Simulation summary

Formula	System	Theory	Remark	Result
a bilayer of α-In2Se3-type In2Te3 (fourfold side down) on α-In2Se3-type In2Te3 (fourfold side up) in AcBbA BaAcB stacking	sites lettered from the bottom, anions in capitals	rev-vdW-DF2	not checked against measurements; rough, as the fitted sliding curve is poor	interlayer shear phonon frequency with the layers treated as rigid 9.9 cm⁻¹
a bilayer of α-In2Se3-type Al2Se3 (fourfold side up) on α-In2Se3-type Al2Se3 (fourfold side down) in AbBcA CaBbC stacking	sites lettered from the bottom, anions in capitals	rev-vdW-DF2	not checked against measurements	interlayer shear phonon frequency with the layers treated as rigid 12.5 cm⁻¹; out-of-plane rigid-layer mode frequency 26.4 cm⁻¹